DFT results

## AuAg9InBi in Amm2
PET-MAD-S 1.6 (machine-learned potential) results
elastic-constant Debye temperature T_D: 171.1 K

## tetragonal TlCsClBr(110) surface in P4mm, 3.4 Å film
DFT (PBE) results
electron affinity: 2.01 eV